Computed values

BaSrAl4S8 (space group C222); rSCAN (remark: doubtful: it includes the strain energy of another functional's geometry); ΔH_f: -1.74 eV atom⁻¹
Tl₂TeCl₄I₂ (space group I4/m); hybrid DFT (HSE06); ΔH_f: -0.72 eV atom⁻¹
Zn3Mo2O9 (space group P21/m); DFT (PBEsol); ΔH_f: -1.78 eV atom⁻¹
La₂WO₆ (space group P2₁/c); r2SCAN+rVV10 (remark: doubtful: it includes the strain energy of another functional's geometry); ΔH_f: -3.24 eV atom⁻¹ [experimental value: La2WO6 (phase not stated): formation enthalpy -2807 kJ/mol]
L12 Pt3Ag (space group Pm-3m); PET-OMat-S (machine-learned potential); ΔH_f: 0.02 eV atom⁻¹
FeNb₂S₆ (space group C2/m), freestanding sheet, 1-layer-thick film; rVV10; ΔH_f: -0.83 eV atom⁻¹
RbSnSe₂S (space group P1̄); DFT (r2SCAN); ΔH_f: -0.81 eV atom⁻¹
scandium sesquitelluride (space group Immm); hybrid DFT (HSE06); ΔH_f: -1.43 eV atom⁻¹